First-principles data

## amorphous InGaZnO4, In atom (neighbours O at 2.05, 2.07, 2.25, 2.41 and 2.53 Å; nearest metal In at 3.34 Å; 1.97 Å from the defect) at an O vacancy (charge +1; the missing O was bonded to 2 In and 1 Ga; nearest metals In at 1.9 Å, In at 2.0 Å, Ga at 2.6 Å, Ga at 2.7 Å and In at 3.5 Å)
r²SCAN results
remark: a learned potential made the glass
net s spin on the atom (in its PAW sphere): 0.056 electrons
net p spin on the atom (in its PAW sphere): 0.051 electrons
net d spin on the atom (in its PAW sphere): 0.009 electrons